compound  symmetry  system  functional  remark  core-level Sc 2p binding-energy shift (relative to the same site in the perfect crystal) [eV]  core-level Sc 2p binding-energy shift (relative to the mean over Sc's sites in the perfect crystal) [eV]
cubic Sc2O3  Ia-3  N-vacancy pair (N_O–Va_Sc), charge +2, on the Sc site with 6 O at 2.08 to 2.16 Å, atom: Sc with 5 O at 2.01 to 2.11 Å, 2.3 Å from the defect  PBEsol ΔSCF on r²SCAN geometries  such values missed their lab check, which had only other elements  0.45  0.43